DFT results

Tsu-Esaki tunnelling with the PBEsol/HSE06 barrier and PBEsol band mass run on TiN/HfO2 (2.9 nm)/SiO2 (0.4 nm) with 1 Al and 1 Y in the cap plane and 1 Pt in the contact plane finished: log₁₀ Jg = -6.13 A/cm²